Simulation summary

compound; case; method; remark; ΔETS relative to the clean surface (gas-phase reference for both) [eV]
reaction W(CH3)* → W* + CH3* on Si-terminated tetragonal WSi2(112) precovered with 14.5 Si per nm²; in-plane cell area 1.24 nm²; r²SCAN+rVV10//rev-vdW-DF2; "the same calculation in rev-vdW-DF2 missed its lab check on clean surfaces' barriers; the search may have missed a lower arrangement of the layer"; 0.44
decomposition of adsorbed Mo(CO)6 to adsorbed Mo(CO)5 and adsorbed CO on Mo(321) with 10.8 preadsorbed O atoms per nm²; in-plane cell area 1.67 nm²; rev-vdW-DF2; "this method missed its lab check on clean surfaces' barriers; the layer rearranges into a higher form than its reference, and a lower one may exist; the clean surface was searched harder than the layer; it binds differently on the clean surface"; 5.04